DFT results

crystal & system & theory & remark & result \\
\hline
α-cristobalite SiO2(101) with 4.9 single silanols per nm² & reaction Ge-O-H* + InMe3 → Ge-O-InMe2* + CH4 (next cycle's ligand exchange; following O-H* + GeCl4 → O-GeCl3* + HCl and then O-GeCl3* + H2O → O-GeCl2(OH)* + HCl and then O-GeCl2(OH)* + H2O → O-GeCl(OH)2* + HCl and then O-GeCl(OH)2* + H2O → O-Ge(OH)3* + HCl; the grafted Ge is bonded to one O of the surface), 1.63 nm² cell & transition-state theory on HSE06-D3(BJ)//r2SCAN+rVV10 with a ωB97M-V cluster correction & r2SCAN+rVV10 missed its lab check on barriers & common logarithm of the reaction rate in s⁻¹ per open site under 1 Torr of reactant gas at 100 °C 2.4; common logarithm of the reaction rate in s⁻¹ per open site under 1 Torr of reactant gas at 200 °C 2.0; common logarithm of the reaction rate in s⁻¹ per open site under 1 Torr of reactant gas at 300 °C 1.7; common logarithm of the reaction rate in s⁻¹ per open site under 1 Torr of reactant gas at 400 °C 1.6; base-10 log of the elementary-step rate constant, in s⁻¹, from the adsorbed initial state at 100 °C 2.8; base-10 log of the elementary-step rate constant, in s⁻¹, from the adsorbed initial state at 200 °C 4.8 \\
clean Ge(111)-2×2 with adatoms & reaction SiH3Cl(g) → SiH2Cl* + H* (dissociative adsorption; SiH2Cl goes to the Ge rest atom and H to the Ge adatom) at an adatom and the nearest rest atom (bare Ge and bare Ge), 1.66 nm² cell & transition-state theory on rev-vdW-DF2//r2SCAN+rVV10 & r2SCAN+rVV10 missed its lab check on barriers & common logarithm of the barrier-crossing frequency per free site, in s⁻¹, from the gas at 1 Torr and 300 °C -2.4; common logarithm of the barrier-crossing frequency per free site, in s⁻¹, from the gas at 1 Torr and 400 °C -1.8; common logarithm of the barrier-crossing frequency per free site, in s⁻¹, from the gas at 1 Torr and 500 °C -1.4; log10[k(300 °C)/s⁻¹], starting from the adsorbed state 5.0; log10[k(400 °C)/s⁻¹], starting from the adsorbed state 5.9; log10[k(500 °C)/s⁻¹], starting from the adsorbed state 6.5 \\